{"compound": "Hf3Ge2", "space_group": "P4/mbm", "system": "Zr substituting for Hf (4-fold site), 8.33% Zr", "method": "DFT (r2SCAN)", "a-axis lattice constant [Å]": 7.115, "c-axis lattice parameter [Å]": 3.698, "⟨dNN⟩ (dopant site, 4-fold coordination) [Å]": 2.800, "relative change in volume per atom [%]": 0.383}